Calculated properties

r2SCAN meta-GGA run on Pd8Pt2Al in C2/m finished: Im ε_inter at ħω = 0.5 eV = 151, Im ε_inter at ħω = 0.75 eV = 85, Im ε_inter at ħω = 1 eV = 55, Im ε_inter at ħω = 1.25 eV = 41, Im ε_inter at ħω = 1.5 eV = 30, Im ε_inter at ħω = 2 eV = 19
r2SCAN meta-GGA run on Y4V2Zn3C3 in C2/c finished: electric field gradient (EFG) Vzz at vanadium nuclei = 4.12 ×10²¹ V/m², V quadrupolar asymmetry parameter ηQ = 0.05, abs(CQ) for V = 5.18 MHz, highest-frequency V NQR line = 1.11 MHz
r2SCAN meta-GGA run on Y5PdZn4 in P4/mmm finished: PDOS(EF) of yttrium 4d orbitals per eV per atom of Y = 1.14, PDOS(EF) of palladium 4d orbitals per eV per atom of Pd = 0.12, PDOS(EF) of zinc 3d orbitals per eV per atom of Zn = 0.021
r2SCAN meta-GGA run on SrCu2AlS4 in I-42m, #121 finished: electric field gradient (EFG) Vzz at strontium nuclei = 0.06 ×10²¹ V/m², Sr quadrupolar asymmetry parameter ηQ = 0.00, abs(CQ) for Sr = 0.431 MHz, highest-frequency Sr NQR line = 0.072 MHz, electric field gradient (EFG) Vzz at copper nuclei = 1.61 ×10²¹ V/m², Cu quadrupolar asymmetry parameter ηQ = 0.00
r2SCAN meta-GGA run on La3Mg2 in I4/mmm, #139 finished: volume per atom = 33.0 Å^3/atom
r²SCAN+rVV10 run on C9H3Cl3N4O5 in P21 finished: distance to the convex hull = 530 meV/atom, energy of cohesion = 4.82 eV atom⁻¹, crystal density = 1.92 g/cc
r²SCAN+rVV10 run on Sr2ZnP in Amm2, #38 finished: number of electrons in occupied 3d states per Zn atom = 10, occupied Zn 3d band centre relative to EF = -7.51 eV, number of electrons in occupied 3p states per P atom = 4.9, occupied P 3p band centre relative to EF = -2.74 eV
r2SCAN meta-GGA run on ScIrGa3 in Pm-3m, #221 finished: volume-normalized absorption cross section of a small nanosphere in water (400–700 nm) = 13 μm²/μm³, volume-normalized absorption cross section of a small nanosphere in water (700–1350 nm) = 5.8 μm²/μm³
r²SCAN+U run on Mg3FeO6 in R-3 finished: number of electrons in occupied 3d states per Fe atom = 5.6, occupied Fe 3d band centre relative to EF = -5.26 eV, number of electrons in occupied 2p states per O atom = 5.1, occupied O 2p band centre relative to EF = -2.13 eV
r2SCAN meta-GGA run on Au6Al2Ge in C2/m, #12 finished: DOS at the Fermi level (SOC included) = 0.28 per eV per atom
r2SCAN meta-GGA run on Ba4SrAu2O8 in I4/mmm finished: DOS effective mass md* of the conduction band = 0.86 m_0, electron effective density of states (Nc) at 300 K = 2e+19 cm^-3, energy offset of the second conduction band from the first = 0.68 eV, mh* = 2.1 m_0, valence-band density-of-states effective mass = 2.6 m_0, effective valence band density of states (300 K) = 1.1e+20 cm^-3
r2SCAN meta-GGA run on RuCuP in Pmn2_1, #31 finished: Im ε_inter at ħω = 0.5 eV = 51, Im ε_inter at ħω = 0.75 eV = 53, Im ε_inter at ħω = 1 eV = 38, Im ε_inter at ħω = 1.25 eV = 22, Im ε_inter at ħω = 1.5 eV = 19, Im ε_inter at ħω = 2 eV = 19